Relaxed structures from a DFT study of these cases:
- the reaction Al(CF3COO)2* + F* + CF3COOH(g) → Al(CF3COO)3* + HF(g) at the added Al atom (originally bonded to 5 F) on α-AlF3(01-12) with one added AlF3 unit
- the reaction Al(CF3COO)3* → Al(CF3COO)3(g) at the added Al atom (originally bonded to 5 F) on α-AlF3(01-12) with one added AlF3 unit
- the reaction Al* + 3 F* → AlF3(g) at the added Al atom (originally bonded to 5 F) on α-AlF3(01-12) with one added AlF3 unit
- the reaction Al* + 3 F* + 3 CF3COOH(g) → Al(CF3COO)3(g) + 3 HF(g) at the added Al atom (originally bonded to 5 F) on α-AlF3(01-12) with one added AlF3 unit
- the etch reaction AlF3(s) + 3 CF3COOH(g) → Al(CF3COO)3(g) + 3 HF(g) of bulk AlF3 (R-3c)
- the added Al atom (originally bonded to 5 F) carrying 2 CF3COO (the surface has 2 F fewer) on α-AlF3(01-12) with one added AlF3 unit
- the added Al atom (originally bonded to 5 F) carrying 3 CF3COO (the surface has 3 F fewer) on α-AlF3(01-12) with one added AlF3 unit

They can include metastable forms and reference structures, such as a clean host or a free molecule. Learned potentials proposed many of the starting structures, and made any amorphous part.

A slab (Al49C6F153O6), relaxed in r2SCAN+rVV10 with the first 56 atoms held:
214
Lattice="13.872 0 0 0.5614 13.8607 0 0 0 32.5" pbc="T T F"
F 6.68 0.451 6
F 13.616 0.451 6.001
F 3.353 3.916 6
F 10.285 3.914 6.001
F 6.958 7.379 6.001
F 13.898 7.383 6
F 3.633 10.847 6
F 10.57 10.849 6.001
F 1.965 0.369 7.363
F 8.901 0.369 7.363
F 3.991 1.794 7.396
F 10.927 1.794 7.397
F 5.574 3.834 7.363
F 12.509 3.834 7.362
F 0.663 5.26 7.395
F 7.6 5.259 7.396
F 2.246 7.3 7.363
F 9.181 7.299 7.362
F 4.272 8.725 7.396
F 11.207 8.725 7.395
F 5.854 10.765 7.363
F 12.791 10.765 7.363
F 0.944 12.19 7.396
F 7.88 12.19 7.396
Al 0.153 0.141 7.579
Al 7.089 0.141 7.579
Al 3.762 3.606 7.579
Al 10.697 3.606 7.58
Al 0.434 7.072 7.579
Al 7.37 7.071 7.579
Al 4.042 10.536 7.579
Al 10.978 10.537 7.579
Al 3.605 0.18 7.966
Al 10.541 0.18 7.967
Al 0.277 3.646 7.966
Al 7.214 3.645 7.967
Al 3.886 7.111 7.966
Al 10.822 7.111 7.965
Al 0.559 10.576 7.966
Al 7.494 10.576 7.966
F 6.93 1.913 8.076
F 13.866 1.913 8.076
F 2.002 3.298 8.083
F 8.938 3.297 8.086
F 3.603 5.378 8.076
F 10.539 5.378 8.075
F 5.611 6.763 8.085
F 12.546 6.763 8.082
F 7.211 8.843 8.075
F 14.147 8.843 8.077
F 2.283 10.227 8.084
F 9.219 10.228 8.083
F 3.883 12.308 8.076
F 10.819 12.308 8.077
F 5.891 13.693 8.084
F 12.827 13.693 8.084
F 4.132 3.348 9.442
F 11.077 3.343 9.42
F 0.801 6.81 9.438
F 7.752 6.809 9.423
F 4.42 10.256 9.418
F 11.351 10.273 9.427
F 8.034 13.735 9.421
F 1.069 13.746 9.455
F 3.282 0.62 9.599
F 10.247 0.608 9.619
F 6.907 4.071 9.616
F 13.831 4.075 9.604
F 3.573 7.527 9.617
F 10.518 7.538 9.616
F 7.181 10.999 9.615
F 14.119 10.985 9.619
F 4.562 12.398 10.83
F 5.465 0.601 10.852
F 0.663 2.006 10.902
F 7.615 2.017 10.884
F 2.133 4.053 10.904
F 9.072 4.08 10.874
F 4.28 5.474 10.909
F 11.214 5.489 10.884
F 5.74 7.531 10.869
F 12.676 7.534 10.914
F 0.945 8.935 10.906
F 7.884 8.953 10.889
F 2.409 10.984 10.88
F 9.342 11.001 10.887
F 11.492 12.416 10.888
F 12.398 0.603 10.955
Al 7.211 0.281 11.14
Al 10.815 3.748 11.134
Al 7.488 7.21 11.139
Al 4.159 10.668 11.132
Al 11.096 10.678 11.145
Al 0.279 0.266 11.213
Al 3.89 3.733 11.184
Al 0.556 7.201 11.173
Al 3.749 0.266 11.299
Al 0.408 3.739 11.308
Al 4.027 7.207 11.349
Al 10.675 0.286 11.359
Al 7.36 3.749 11.351
Al 10.958 7.218 11.355
Al 0.694 10.665 11.359
Al 7.628 10.682 11.354
F 3.501 2.017 11.611
F 10.416 2.055 11.613
F 5.617 3.404 11.611
F 12.527 3.422 11.595
F 7.102 5.512 11.614
F 14.033 5.496 11.606
F 2.278 6.876 11.616
F 9.205 6.891 11.611
F 3.775 8.974 11.613
F 10.701 8.98 11.617
F 12.808 10.347 11.616
F 5.875 10.355 11.615
F 7.374 12.445 11.612
F 14.317 12.418 11.628
F 2.576 13.786 11.595
F 9.482 13.815 11.603
F 6.91 0.733 12.888
F 3.614 4.167 12.925
F 10.546 4.226 12.882
F 14.14 7.616 12.928
F 7.186 7.681 12.875
F 10.785 11.139 12.885
F 3.857 11.152 12.876
F 0.054 0.685 12.966
F 0.742 3.468 13.026
F 4.755 13.768 12.991
F 11.002 0.009 13.08
F 7.799 3.482 13.056
F 4.44 6.967 13.061
F 11.328 6.955 13.082
F 1.088 10.367 13.07
F 8.004 10.429 13.082
F 4.321 2.087 14.207
F 2.185 0.671 14.308
F 5.786 4.165 14.31
F 11.202 2.167 14.38
F 0.934 5.563 14.409
F 7.916 5.632 14.4
F 2.408 7.58 14.387
F 4.555 9.093 14.432
F 11.482 9.089 14.45
F 12.935 11.05 14.419
F 5.991 11.073 14.443
F 1.258 12.482 14.357
F 9.043 0.658 14.499
Al 10.893 3.887 14.536
Al 7.589 7.359 14.524
F 9.331 7.61 14.452
Al 4.255 10.832 14.527
Al 11.195 10.83 14.537
F 8.137 12.563 14.454
Al 7.302 0.444 14.556
Al 4.08 3.842 14.623
F 12.66 4.131 14.605
Al 0.678 7.33 14.613
Al 0.441 0.35 14.711
Al 3.911 0.407 14.72
Al 0.564 3.821 14.779
Al 10.83 0.407 14.913
Al 7.488 3.891 14.893
Al 4.164 7.327 14.886
Al 11.093 7.342 14.918
Al 0.832 10.795 14.9
Al 7.763 10.807 14.926
F 12.586 0.062 15.013
F 2.32 3.458 14.972
F 5.649 0.103 15.093
F 0.193 2.112 15.078
F 7.144 2.101 15.097
F 9.282 3.551 15.117
F 3.798 5.548 15.063
F 10.755 5.538 15.125
F 5.966 7.012 15.092
F 12.884 6.993 15.091
F 0.511 9.004 15.118
F 7.437 9.007 15.124
F 2.65 10.497 15.124
F 9.56 10.497 15.102
F 4.122 12.518 15.139
F 11.049 12.467 15.16
F 4.322 3.382 16.343
F 3.573 1.001 16.37
O 0.836 0.107 16.503
F 10.627 0.876 16.5
F 7.194 4.327 16.472
F 3.881 7.708 16.486
F 10.841 7.719 16.52
F 0.543 11.172 16.496
F 7.467 11.195 16.516
O 0.509 4.277 16.573
F 1.182 6.965 16.685
Al 3.267 2.442 17.439
C 1.395 4.692 17.359
C 0.997 0.621 17.619
O 6.09 1.356 17.727
O 2.406 4.104 17.769
C 1.162 6.147 17.843
O 1.696 1.628 17.906
F 13.838 6.291 18.369
F 13.509 13.376 18.441
F 2.086 6.6 18.635
C 5.557 1.803 18.71
O 4.316 2.225 18.813
C 0.846 13.776 18.801
F 1.583 12.714 19.147
F 0.185 0.727 19.851
F 7.566 1.543 19.946
C 6.302 1.932 20.058
F 6.282 3.203 20.483
F 5.702 1.172 20.988

A slab (Al49C6F153O6), relaxed in r2SCAN+rVV10 with the first 56 atoms held:
214
Lattice="13.872 0 0 0.5614 13.8607 0 0 0 32.5" pbc="T T F"
F 6.68 0.451 6
F 13.616 0.451 6.001
F 3.353 3.916 6
F 10.285 3.914 6.001
F 6.958 7.379 6.001
F 13.898 7.383 6
F 3.633 10.847 6
F 10.57 10.849 6.001
F 1.965 0.369 7.363
F 8.901 0.369 7.363
F 3.991 1.794 7.396
F 10.927 1.794 7.397
F 5.574 3.834 7.363
F 12.509 3.834 7.362
F 0.663 5.26 7.395
F 7.6 5.259 7.396
F 2.246 7.3 7.363
F 9.181 7.299 7.362
F 4.272 8.725 7.396
F 11.207 8.725 7.395
F 5.854 10.765 7.363
F 12.791 10.765 7.363
F 0.944 12.19 7.396
F 7.88 12.19 7.396
Al 0.153 0.141 7.579
Al 7.089 0.141 7.579
Al 3.762 3.606 7.579
Al 10.697 3.606 7.58
Al 0.434 7.072 7.579
Al 7.37 7.071 7.579
Al 4.042 10.536 7.579
Al 10.978 10.537 7.579
Al 3.605 0.18 7.966
Al 10.541 0.18 7.967
Al 0.277 3.646 7.966
Al 7.214 3.645 7.967
Al 3.886 7.111 7.966
Al 10.822 7.111 7.965
Al 0.559 10.576 7.966
Al 7.494 10.576 7.966
F 6.93 1.913 8.076
F 13.866 1.913 8.076
F 2.002 3.298 8.083
F 8.938 3.297 8.086
F 3.603 5.378 8.076
F 10.539 5.378 8.075
F 5.611 6.763 8.085
F 12.546 6.763 8.082
F 7.211 8.843 8.075
F 14.147 8.843 8.077
F 2.283 10.227 8.084
F 9.219 10.228 8.083
F 3.883 12.308 8.076
F 10.819 12.308 8.077
F 5.891 13.693 8.084
F 12.827 13.693 8.084
F 11.072 3.353 9.44
F 0.809 6.805 9.419
F 7.748 6.81 9.426
F 4.418 10.26 9.419
F 11.35 10.271 9.424
F 1.08 13.745 9.441
F 8.038 13.733 9.419
F 4.132 3.356 9.454
F 3.28 0.62 9.599
F 10.235 0.607 9.617
F 6.918 4.07 9.619
F 13.835 4.076 9.604
F 3.569 7.517 9.618
F 10.507 7.528 9.617
F 7.179 10.999 9.616
F 14.115 10.989 9.616
F 5.465 0.601 10.836
F 4.56 12.399 10.841
F 12.396 0.598 10.913
F 0.674 2.013 10.91
F 7.62 2.016 10.885
F 2.143 4.066 10.9
F 9.077 4.077 10.908
F 4.275 5.474 10.945
F 11.213 5.486 10.914
F 5.734 7.529 10.87
F 12.666 7.537 10.881
F 0.941 8.939 10.886
F 7.879 8.952 10.894
F 2.406 10.987 10.882
F 9.337 10.999 10.885
F 11.488 12.413 10.882
Al 7.21 0.282 11.134
Al 0.547 7.207 11.134
Al 7.482 7.209 11.143
Al 4.156 10.668 11.136
Al 11.092 10.677 11.139
Al 0.277 0.266 11.184
Al 3.891 3.731 11.212
Al 10.823 3.744 11.174
Al 3.75 0.269 11.299
Al 0.42 3.751 11.308
Al 10.678 0.283 11.354
Al 7.361 3.747 11.359
Al 4.02 7.21 11.353
Al 10.952 7.217 11.356
Al 0.691 10.667 11.355
Al 7.624 10.682 11.355
F 3.499 2.014 11.619
F 10.428 2.044 11.622
F 5.62 3.4 11.614
F 12.549 3.419 11.609
F 7.1 5.511 11.62
F 14.027 5.514 11.59
F 2.261 6.889 11.615
F 9.199 6.895 11.619
F 3.766 8.975 11.603
F 10.698 8.98 11.612
F 12.805 10.345 11.61
F 5.872 10.354 11.613
F 7.374 12.447 11.612
F 14.313 12.419 11.615
F 2.572 13.786 11.588
F 9.481 13.817 11.612
F 6.887 0.745 12.882
F 13.875 0.678 12.921
F 10.557 4.188 12.927
F 14.095 7.633 12.886
F 7.169 7.68 12.882
F 3.859 11.131 12.88
F 10.779 11.141 12.876
F 0.827 3.569 13.021
F 3.625 4.118 12.969
F 4.785 13.804 12.989
F 11.03 0.001 13.074
F 7.771 3.472 13.072
F 4.425 6.992 13.065
F 11.335 6.971 13.082
F 1.075 10.352 13.068
F 7.99 10.426 13.085
F 2.176 0.692 14.205
F 4.297 2.09 14.347
F 1.256 12.491 14.315
F 11.229 2.148 14.401
F 5.773 4.136 14.369
F 12.69 4.185 14.425
F 7.886 5.634 14.42
F 2.369 7.614 14.366
F 9.314 7.605 14.439
F 4.538 9.09 14.45
F 11.47 9.093 14.441
F 12.933 11.043 14.398
F 8.11 12.563 14.432
Al 7.293 0.438 14.534
F 9.04 0.644 14.466
Al 0.641 7.394 14.54
Al 7.569 7.361 14.533
Al 4.239 10.824 14.545
Al 11.191 10.831 14.526
F 5.98 11.058 14.475
Al 0.433 0.357 14.632
Al 10.935 3.877 14.613
F 0.934 5.633 14.626
Al 3.877 0.389 14.722
Al 4.051 3.846 14.716
Al 0.565 3.864 14.776
Al 10.834 0.402 14.904
F 0.179 2.123 14.946
Al 7.492 3.885 14.905
Al 4.137 7.337 14.892
Al 11.073 7.35 14.916
Al 0.829 10.82 14.902
Al 7.755 10.806 14.931
F 3.775 5.577 15.024
F 5.637 0.121 15.137
F 12.606 0.063 15.051
F 7.155 2.075 15.143
F 2.293 3.506 15.051
F 9.282 3.547 15.094
F 10.769 5.558 15.122
F 5.943 7.03 15.113
F 12.885 7.048 15.108
F 7.435 9.009 15.141
F 2.624 10.496 15.118
F 9.556 10.504 15.089
F 4.096 12.515 15.06
F 11.056 12.465 15.146
F 0.507 9.019 15.163
F 0.998 0.266 16.341
F 3.412 0.85 16.388
F 10.586 0.828 16.498
O 4.4 3.591 16.519
F 7.254 4.293 16.503
F 3.794 7.7 16.481
F 10.81 7.738 16.514
F 7.5 11.227 16.519
F 0.516 11.259 16.475
O 0.234 4.047 16.588
F 11.419 3.495 16.751
C 13.681 3.188 17.402
Al 1.994 1.225 17.475
C 3.921 3.405 17.648
O 0.383 2.173 17.82
O 3.432 12.169 17.795
C 12.237 3.461 17.898
O 2.903 2.734 17.955
F 12.142 4.651 18.452
F 5.171 5.235 18.482
F 11.762 2.537 18.68
O 2.126 0.16 18.842
C 4.696 4.049 18.827
C 3.011 12.749 18.762
F 5.711 3.235 19.141
F 3.91 4.183 19.893
F 3.096 10.752 20.043
C 2.793 12.042 20.118
F 1.514 12.16 20.502
F 3.565 12.608 21.059

A slab (Al49C6F153O6), relaxed in r2SCAN+rVV10 with the first 56 atoms held:
214
Lattice="13.872 0 0 0.5614 13.8607 0 0 0 32.5" pbc="T T F"
F 6.68 0.451 6
F 13.616 0.451 6.001
F 3.353 3.916 6
F 10.285 3.914 6.001
F 6.958 7.379 6.001
F 13.898 7.383 6
F 3.633 10.847 6
F 10.57 10.849 6.001
F 1.965 0.369 7.363
F 8.901 0.369 7.363
F 3.991 1.794 7.396
F 10.927 1.794 7.397
F 5.574 3.834 7.363
F 12.509 3.834 7.362
F 0.663 5.26 7.395
F 7.6 5.259 7.396
F 2.246 7.3 7.363
F 9.181 7.299 7.362
F 4.272 8.725 7.396
F 11.207 8.725 7.395
F 5.854 10.765 7.363
F 12.791 10.765 7.363
F 0.944 12.19 7.396
F 7.88 12.19 7.396
Al 0.153 0.141 7.579
Al 7.089 0.141 7.579
Al 3.762 3.606 7.579
Al 10.697 3.606 7.58
Al 0.434 7.072 7.579
Al 7.37 7.071 7.579
Al 4.042 10.536 7.579
Al 10.978 10.537 7.579
Al 3.605 0.18 7.966
Al 10.541 0.18 7.967
Al 0.277 3.646 7.966
Al 7.214 3.645 7.967
Al 3.886 7.111 7.966
Al 10.822 7.111 7.965
Al 0.559 10.576 7.966
Al 7.494 10.576 7.966
F 6.93 1.913 8.076
F 13.866 1.913 8.076
F 2.002 3.298 8.083
F 8.938 3.297 8.086
F 3.603 5.378 8.076
F 10.539 5.378 8.075
F 5.611 6.763 8.085
F 12.546 6.763 8.082
F 7.211 8.843 8.075
F 14.147 8.843 8.077
F 2.283 10.227 8.084
F 9.219 10.228 8.083
F 3.883 12.308 8.076
F 10.819 12.308 8.077
F 5.891 13.693 8.084
F 12.827 13.693 8.084
F 11.094 3.339 9.412
F 7.755 6.808 9.418
F 4.42 10.26 9.42
F 11.351 10.277 9.426
F 1.07 13.745 9.448
F 8.032 13.73 9.415
F 4.133 3.355 9.453
F 0.792 6.819 9.461
F 3.287 0.604 9.61
F 10.238 0.613 9.616
F 6.881 4.081 9.606
F 13.822 4.083 9.599
F 3.581 7.51 9.622
F 10.53 7.543 9.617
F 7.175 11.006 9.612
F 14.117 10.979 9.619
F 7.603 2.021 10.848
F 9.068 4.078 10.815
F 5.454 0.597 10.856
F 12.391 0.61 10.936
F 0.657 2.007 10.882
F 2.141 4.06 10.883
F 11.221 5.493 10.874
F 5.743 7.527 10.866
F 0.947 8.935 10.93
F 7.885 8.957 10.874
F 2.408 10.985 10.874
F 9.34 11.007 10.874
F 4.56 12.398 10.864
F 11.484 12.424 10.891
F 4.288 5.463 10.964
F 12.681 7.534 10.958
Al 7.202 0.285 11.124
Al 10.813 3.756 11.114
Al 7.491 7.214 11.132
Al 4.156 10.665 11.136
Al 11.093 10.682 11.142
Al 0.272 0.265 11.201
Al 3.884 3.727 11.206
Al 0.565 7.202 11.219
Al 3.743 0.264 11.333
Al 0.418 3.739 11.285
Al 7.359 3.751 11.322
Al 7.627 10.686 11.344
Al 10.671 0.294 11.353
Al 4.033 7.206 11.36
Al 10.959 7.224 11.359
Al 0.692 10.668 11.359
F 3.491 2.02 11.619
F 10.419 2.066 11.605
F 5.613 3.403 11.624
F 12.535 3.432 11.611
F 7.107 5.513 11.605
F 14.041 5.481 11.62
F 2.294 6.865 11.624
F 9.204 6.892 11.601
F 3.779 8.969 11.614
F 10.694 8.986 11.616
F 5.876 10.352 11.611
F 12.802 10.353 11.615
F 14.305 12.423 11.612
F 7.375 12.45 11.608
F 2.563 13.792 11.603
F 9.476 13.833 11.604
F 10.471 4.241 12.839
F 13.895 0.683 12.95
F 6.891 0.764 12.859
F 7.193 7.704 12.866
F 3.847 11.123 12.881
F 10.77 11.146 12.88
F 0.87 3.431 12.988
F 7.839 3.466 13.008
F 3.554 4.126 12.994
F 0.32 7.593 12.975
F 4.728 13.807 13.041
F 11.006 0.036 13.079
F 4.475 6.981 13.074
F 11.287 6.953 13.088
F 1.089 10.407 13.065
F 8.013 10.432 13.068
F 5.836 4.214 14.175
F 2.149 0.692 14.334
F 4.235 2.117 14.264
F 12.612 4.201 14.326
F 0.966 5.528 14.31
F 7.944 5.653 14.3
F 11.208 2.196 14.402
F 2.454 7.596 14.37
F 5.987 11.077 14.401
F 12.917 11.081 14.4
F 1.233 12.509 14.377
F 8.129 12.584 14.411
Al 7.29 0.465 14.512
F 9.031 0.684 14.466
Al 10.857 3.911 14.478
Al 7.598 7.374 14.514
F 9.336 7.624 14.507
F 4.571 9.095 14.517
F 11.47 9.102 14.464
Al 4.247 10.834 14.536
Al 11.185 10.843 14.531
Al 0.444 3.88 14.642
Al 0.414 0.378 14.699
Al 4.184 3.85 14.655
Al 0.721 7.322 14.72
Al 3.87 0.411 14.833
Al 7.512 3.926 14.817
Al 10.809 0.423 14.909
Al 4.175 7.329 14.892
Al 11.111 7.346 14.928
Al 0.816 10.808 14.898
Al 7.75 10.828 14.898
F 12.568 0.1 15.042
F 0.16 2.171 14.962
F 12.872 6.967 15.032
F 5.667 0.143 15.108
F 7.14 2.137 15.057
F 9.272 3.546 15.081
F 3.834 5.534 15.07
F 10.75 5.525 15.142
F 5.987 7.008 15.107
F 0.483 9.041 15.072
F 7.426 9.026 15.109
F 2.634 10.497 15.122
F 9.547 10.52 15.098
F 4.12 12.492 15.142
F 11.032 12.487 15.147
F 2.29 3.576 15.405
O 4.804 3.411 16.321
F 3.583 0.891 16.439
F 0.236 4.202 16.393
F 7.261 4.43 16.388
O 0.831 0.204 16.513
F 10.561 0.883 16.493
O 1.109 6.899 16.483
F 3.879 7.61 16.523
F 10.887 7.701 16.54
F 0.508 11.2 16.489
F 7.446 11.238 16.483
Al 1.773 3.715 17.217
C 1.106 0.877 17.509
C 4.472 3.103 17.474
C 1.62 6.558 17.548
O 1.059 2.14 17.618
F 6.45 1.819 17.71
O 1.914 5.373 17.9
O 3.338 3.272 17.985
F 1.809 8.848 18.126
C 5.554 2.513 18.407
F 2.589 12.796 18.503
C 1.844 7.631 18.64
C 1.453 0.089 18.795
F 6.167 3.518 19.033
F 5 1.715 19.312
F 2.99 7.439 19.278
F 0.836 7.503 19.523
F 0.874 13.72 19.459
F 2.263 0.802 19.575

A slab (Al49C6F153O6), relaxed in r2SCAN+rVV10 with the first 56 atoms held:
214
Lattice="13.872 0 0 0.5614 13.8607 0 0 0 32.5" pbc="T T F"
F 6.68 0.451 6
F 13.616 0.451 6.001
F 3.353 3.916 6
F 10.285 3.914 6.001
F 6.958 7.379 6.001
F 13.898 7.383 6
F 3.633 10.847 6
F 10.57 10.849 6.001
F 1.965 0.369 7.363
F 8.901 0.369 7.363
F 3.991 1.794 7.396
F 10.927 1.794 7.397
F 5.574 3.834 7.363
F 12.509 3.834 7.362
F 0.663 5.26 7.395
F 7.6 5.259 7.396
F 2.246 7.3 7.363
F 9.181 7.299 7.362
F 4.272 8.725 7.396
F 11.207 8.725 7.395
F 5.854 10.765 7.363
F 12.791 10.765 7.363
F 0.944 12.19 7.396
F 7.88 12.19 7.396
Al 0.153 0.141 7.579
Al 7.089 0.141 7.579
Al 3.762 3.606 7.579
Al 10.697 3.606 7.58
Al 0.434 7.072 7.579
Al 7.37 7.071 7.579
Al 4.042 10.536 7.579
Al 10.978 10.537 7.579
Al 3.605 0.18 7.966
Al 10.541 0.18 7.967
Al 0.277 3.646 7.966
Al 7.214 3.645 7.967
Al 3.886 7.111 7.966
Al 10.822 7.111 7.965
Al 0.559 10.576 7.966
Al 7.494 10.576 7.966
F 6.93 1.913 8.076
F 13.866 1.913 8.076
F 2.002 3.298 8.083
F 8.938 3.297 8.086
F 3.603 5.378 8.076
F 10.539 5.378 8.075
F 5.611 6.763 8.085
F 12.546 6.763 8.082
F 7.211 8.843 8.075
F 14.147 8.843 8.077
F 2.283 10.227 8.084
F 9.219 10.228 8.083
F 3.883 12.308 8.076
F 10.819 12.308 8.077
F 5.891 13.693 8.084
F 12.827 13.693 8.084
F 11.077 3.341 9.419
F 0.81 6.805 9.419
F 7.748 6.808 9.425
F 4.422 10.252 9.413
F 11.353 10.273 9.427
F 8.044 13.73 9.416
F 4.122 3.359 9.466
F 1.071 13.754 9.459
F 3.276 0.628 9.594
F 10.248 0.605 9.621
F 6.904 4.069 9.616
F 13.839 4.074 9.607
F 3.572 7.514 9.621
F 10.502 7.541 9.613
F 7.184 10.999 9.616
F 14.116 10.992 9.617
F 5.47 0.596 10.827
F 4.563 12.396 10.817
F 12.401 0.607 10.944
F 0.664 2.013 10.929
F 7.622 2.014 10.879
F 2.138 4.064 10.931
F 9.065 4.072 10.869
F 4.272 5.471 10.948
F 11.207 5.491 10.875
F 5.734 7.523 10.878
F 12.665 7.539 10.871
F 0.945 8.944 10.88
F 7.879 8.948 10.891
F 2.409 10.984 10.874
F 9.345 10.997 10.888
F 11.496 12.416 10.891
Al 7.216 0.28 11.128
Al 10.811 3.748 11.13
Al 0.546 7.212 11.131
Al 7.483 7.205 11.143
Al 4.16 10.666 11.123
Al 11.1 10.678 11.144
Al 0.281 0.269 11.224
Al 3.889 3.731 11.237
Al 3.752 0.267 11.283
Al 0.41 3.752 11.315
Al 10.953 7.219 11.347
Al 10.686 0.287 11.364
Al 7.355 3.743 11.354
Al 4.019 7.203 11.36
Al 0.696 10.671 11.357
Al 7.63 10.678 11.352
F 3.504 2.008 11.627
F 10.422 2.054 11.617
F 5.622 3.395 11.619
F 12.525 3.436 11.597
F 7.105 5.507 11.619
F 14.021 5.519 11.592
F 2.258 6.893 11.618
F 9.202 6.892 11.615
F 3.774 8.972 11.606
F 10.703 8.98 11.618
F 12.812 10.343 11.616
F 5.877 10.356 11.61
F 7.382 12.444 11.612
F 14.317 12.417 11.627
F 2.58 13.782 11.591
F 9.489 13.818 11.613
F 6.897 0.745 12.87
F 10.505 4.229 12.864
F 7.172 7.67 12.883
F 14.09 7.668 12.873
F 3.859 11.14 12.861
F 10.795 11.146 12.884
F 0.029 0.658 12.976
F 0.77 3.537 13.024
F 3.652 4.128 12.995
F 4.792 13.773 12.965
F 11.051 0.017 13.087
F 7.763 3.476 13.072
F 11.341 6.949 13.073
F 4.414 6.964 13.074
F 1.084 10.372 13.076
F 8.009 10.411 13.078
F 2.186 0.677 14.225
F 4.297 2.083 14.315
F 9.058 0.64 14.442
F 11.222 2.175 14.407
F 5.762 4.111 14.433
F 12.642 4.18 14.439
F 7.88 5.619 14.443
F 2.373 7.589 14.39
F 9.32 7.585 14.415
F 4.549 9.073 14.404
F 11.475 9.089 14.422
F 5.998 11.039 14.444
F 12.946 11.041 14.442
F 1.262 12.5 14.39
F 8.142 12.547 14.412
Al 7.317 0.422 14.516
Al 10.892 3.898 14.509
F 0.9 5.637 14.497
Al 0.636 7.391 14.521
Al 7.575 7.351 14.533
Al 4.258 10.803 14.509
Al 11.203 10.832 14.534
Al 0.465 0.378 14.738
Al 3.901 0.373 14.677
Al 4.036 3.822 14.778
Al 0.531 3.87 14.776
Al 10.85 0.411 14.918
Al 7.485 3.865 14.918
Al 4.144 7.323 14.902
Al 11.076 7.348 14.908
Al 0.847 10.817 14.922
Al 7.772 10.797 14.917
F 0.161 2.138 14.998
F 2.268 3.56 15.007
F 5.662 0.094 15.087
F 12.617 0.079 15.108
F 7.171 2.053 15.139
F 9.287 3.547 15.091
F 10.761 5.541 15.13
F 3.807 5.564 15.101
F 5.952 7.029 15.116
F 12.881 7.05 15.106
F 7.455 9 15.14
F 2.651 10.48 15.115
F 9.57 10.498 15.096
F 4.121 12.483 15.067
F 0.518 9.014 15.153
F 11.067 12.47 15.152
F 3.509 0.795 16.327
F 1.076 0.256 16.448
F 10.556 0.869 16.493
F 7.263 4.244 16.523
F 10.791 7.747 16.498
F 3.828 7.761 16.479
F 0.57 11.212 16.516
F 7.498 11.226 16.5
O 4.263 3.41 16.578
O 0.185 4.281 16.557
O 1.345 2.581 17.344
C 0.606 3.56 17.498
Al 2.288 1.034 17.633
C 4.222 3.132 17.796
F 5.24 5.238 18.208
O 3.612 2.187 18.351
O 3.403 13.212 18.403
C 5.01 4.056 18.764
C 14.016 3.916 18.93
F 13.571 5.164 18.995
F 6.166 3.476 19.089
O 1.29 0.613 19.226
F 13.033 3.081 19.275
C 2.518 13.403 19.279
F 1.161 3.767 19.776
F 4.3 4.242 19.881
F 2.748 11.193 20.077
C 2.278 12.389 20.406
F 0.979 12.293 20.675
F 2.915 12.82 21.503
